First-principles data

Task: estimate the rev-vdW-DF2 result for SiH2I on Ni/Si-terminated NiSi(111) at an EtCp precoverage of 1.9 per nm² (slab area 1.54 × 10⁻¹⁴ cm² per cell).
Answer: shortest adsorbate-surface Si-Si bond length 2.35 Å, intra-adsorbate Si–H bond length 1.50 Å and intra-adsorbate Si–I bond length 2.51 Å

Task: estimate the rev-vdW-DF2 result for SiH3SiH2 on Si-terminated tetragonal MoSi2(112) with 4.0 PF3 nm⁻² preadsorbed (slab area 1.24 × 10⁻¹⁴ cm² per cell) (remark: the surface itself rearranges; the layer rearranges into a lower form than its reference; an adsorbed state may be short-lived; the layer has a lower arrangement that the search missed; the search may have missed a lower arrangement of the layer).
Answer: shortest adsorbate-surface Si-Si bond length 2.38 Å, maximum Si–H bond distance in the adsorbate 1.50 Å and Si–Si bond length in the adsorbate 2.34 Å